DFT results

r2SCAN+rVV10 predicts that ruthenium substituting for aluminum in ordered Ga$_{0.5}$Al$_{0.5}$Sb (P$\bar{4}$m2, No. 115) (an ordered alloy) has a Bader charge of the Ru atom (defect charge +1) of -0.26 e and a Bader charge of the Ru atom (defect charge 0) of -0.27 e. harmonic transition-state theory on r2SCAN+rVV10//rev-vdW-DF2 gives ZrCl$_{4}$* → ZrCl$_{3}$* + Cl* on D0₂₃-ZrAl$_{3}$(110), Al-terminated (remark: the same calculation in rev-vdW-DF2 missed its lab check on barriers) a log10 of the forward rate constant in s⁻¹ (200 °C) of 1.5, a log10 of the forward rate constant in s⁻¹ (300 °C) of 3.6, a log10 of the forward rate constant in s⁻¹ (400 °C) of 5.1, a log10 of the backward rate constant in s⁻¹ (300 °C, per site at unit coverages) of 7.7 and a log10 of the reaction probability per collision from the gas (300 °C) of 0.0. r2SCAN-D4/SMD//B3LYP-D4 predicts that acid hydrolysis of the Si–O bond in the SiO$_{2}$ cluster model Si(OH)F$_{2}$-OSiH$_{3}$ by aqueous H$_{3}$O⁺ (6 further explicit waters, etchant at 1 mol/L, associative path) (remark: this method missed its lab check; in ωB97M-V/SMD it lies below a neighboring minimum, so is no barrier from that side; probably too high, as the hydronium must stay beside the bond) has a Gibbs energy of the fourth transition state relative to the separated reactants (Si-O breaks, 25 °C) of 50.3 kJ/mol. RPBE//rev-vdW-DF2 gives the elementary step *CH$_{2}$CHCH → *CHCHCH + *H on the Si/Ti-terminated (131) facet of TiSi$_{2}$ (C54 structure, a < b < c) (remark: not checked against measurements) a reaction energy (each species adsorbed separately) of 0.28 eV. r2SCAN+rVV10 predicts that a single Y adatom on Al(111) (remark: this method missed its lab check on barriers) has a hopping diffusion barrier in the easiest direction of 0.149 eV. PBE0-D3(BJ)/SMD//B3LYP-D4 predicts that the aqueous AlCl2(H2O)-NHAl(OH)2(H2O) + HF2⁻ reaction (Al–N cleavage, AlN cluster model) (3 additional explicit H₂O, etchant at 1 mol L⁻¹, path starting with binding of the new group at the metal center) (remark: this method missed its lab check; the metal has fewer neighbors than in many solids, so may react far more easily than its film; the metal may hold too few waters; ωB97M-V's barriers on metals are below measured ones; forms with a further bridge, which can be much lower, were left out) has a Gibbs energy barrier at 25 °C (largest rise from the reactants or any minimum reached first) of 63.9 kJ/mol and a log10 of the Eyring rate per bond in s⁻¹ (25 °C, 1 mol/L of etchant) of 1.6. PBE0-D3(BJ) on r2SCAN+rVV10 geometries gives the reaction Si-O + H2S → Si-SH + H-O of one molecule with one Si-O bond in amorphous La2Si2O7 (at one 1.66 Å bond picked as typical, with the attacked Si bonded to 4 O, and the leaving O to 2 Si at an angle of 118° to the bond) (remark: not checked against measurements; a learned potential made the glass; other bonds change too; the search is unsure in glasses with a metal) an energy of the molecule beside the bond before it reacts (relative to the free gas and the empty glass) of 1.14 eV. PBEsol ΔSCF on r2SCAN+rVV10 geometries predicts that a Si atom (in a molecule with no bond to the surface; bonded to 2 N and 2 C) of intact adsorbed SiMe2(NMe2)2 on hydroxylated α-Al2O3(0001), with 15.3 bridging OH per nm² (coverage 0.73 per nm²) (remark: not checked against measurements) has a core-level Si 2p3/2 binding-energy shift (relative to Si bonded to 2 N and 2 C in gaseous SiMe2(NMe2)2) of -0.40 eV. r2SCAN+rVV10//rev-vdW-DF2 predicts that Ir(C2H4)Cp adsorbed on Ir(211) precovered with 4.4 CO per nm² (1.82 nm² cell) (remark: the same calculation in rev-vdW-DF2 missed its lab check on clean surfaces) has a formation energy (against Ir(s), CH4(g) and H2(g)) of 5.80 eV. r2SCAN-D4//ωB97X-D3(BJ) predicts that the bimolecular gas-phase abstraction step CH$_{3}$ + Nb(CH$_{3}$)$_{3}$Cl$_{2}$ → CH$_{4}$ + Nb(CH$_{2}$)(CH$_{3}$)$_{2}$Cl$_{2}$ (remark: the same calculation in ωB97M-V missed its lab check on activation energies) has an activation enthalpy at 298 K (from separated reactants, doublet path) of 15.1 kJ/mol. ωB97X-D3(BJ) predicts that the gas-phase ligand exchange SiBr4 + AlI3 → SiBr3I + AlBrI2 has a Si-Br distance (reacting bond in the first reactant) of 2.18 Å, a Si-Br Mayer bond order (reacting bond in the first reactant) of 1.26, a Hirshfeld charge on the Si in the first reactant of 0.25 e, a Al-I distance (reacting bond in the second reactant) of 2.43 Å, a Al-I Mayer bond order (reacting bond in the second reactant) of 1.29 and a Hirshfeld charge on the Al in the second reactant of 0.35 e. r2SCAN+rVV10//rev-vdW-DF2 predicts that the dissociation of adsorbed CH$_{3}$OH to adsorbed CH$_{3}$ and OH on the Mo(110) surface with CO preadsorbed at a coverage of 7.1 nm⁻² (1.12 nm² cell) (remark: not checked against measurements) has a reaction energy (each species adsorbed separately) of -1.53 eV. PBEsol (partly with r2SCAN force constants) + T-matrix and Boltzmann transport gives N on O's site in monoclinic HfO2 (P21/c) (threefold O site, charge +4, 1 unpaired electron, N relaxed off the site, like an interstitial beside a vacancy, no free-carrier scattering, 1e20 defects/cm³) (remark: the same calculation in r2SCAN missed its lab check on dopants that give free carriers; the defect's scattering is probably a little low; leaves out scattering by the defect's spin or reorientation; the host's anharmonic force constants fit less well than usual) a mean phonon-defect scattering rate from the force-constant change alone (1.5 THz) of 11 ns⁻¹, a mean phonon-defect scattering rate from the force-constant change alone (2 THz) of 36 ns⁻¹, a mean phonon-defect scattering rate from the force-constant change alone (3 THz) of 100 ns⁻¹, a mean phonon-defect scattering rate from the force-constant change alone (4 THz) of 130 ns⁻¹, a mean phonon-defect scattering rate from the force-constant change alone (6 THz) of 160 ns⁻¹ and a mean phonon-defect scattering rate from the force-constant change alone (8 THz) of 170 ns⁻¹. HSE06 gives the complex formed by lanthanum substituting for hafnium and a silicon-on-hafnium antisite defect in zircon-type hafnium silicate (charge -2, spin 1/2, about C1 symmetry, nucleus: La with 8 O at 2.29 to 2.46 Å, part of the defect, 3.29 Å from the atom with the most spin) a net spin on the atom (in its Voronoi cell) of 0.002 electrons and a net f spin on the atom (in its PAW sphere) of 0.001 electrons. r2SCAN on HSE06 geometries gives the complex formed by iron substituting for gallium and the nitrogen self-interstitial in alpha-gallium nitride (charge 0, spin 2, about Cs symmetry, nucleus: Ga with 4 N at 1.93 to 1.96 Å, 3.18 Å from the atom with the most spin, mean of 2 alike) (remark: the isotropic part lacks core polarization; in a test radical the isotropic part was over 25% off the all-electron value) an isotropic ⁶⁹Ga hyperfine coupling a of 7.36 MHz and an axial ⁶⁹Ga hyperfine coupling b (A∥ = a + 2b) of 1.00 MHz. PBEsol gives the band of the antisymmetric W-F stretch of F bonded to Ru and W (the lower in wavenumber of 2 such; one mode per cell) at the reacting site after the step WF6 → WF5* + F* on bare ruthenium (0001) substrate (1.0 nm² cell) (remark: not checked against measurements; the product may have lower forms) an infrared intensity (per cell, field normal to the surface) of 0.1 km/mol.